Calculated properties

| crystal | symmetry | system | theory | result |
|---|---|---|---|---|
| Bi$_{4}$Sb$_{2}$Te$_{9}$ | C2/m | - | r²SCAN+D3(BJ) | hole effective mass (harmonic mean over directions) 0.183 m₀ |
| GaS | R-3m | sheet, 3 layers | PBE+D4 | hole effective mass (harmonic mean over directions) 4.589 m₀ |
| face-centered cubic Co | - | (111) surface, 16.2 Å thick film | DFT-PBE | avg. NN distance r$_{NN}$ 2.450 Å; z$_{max}$ − z$_{min}$ of the slab's atomic positions 14.14 Å; closest atom–atom distance 2.432 Å |
| AlVC$_{2}$ | P3m1 | (11$\bar{2}$0) surface, 6.8 Å thick film | DFT-PBE | calculated direct gap E$_{g}$,dir 0.561 eV |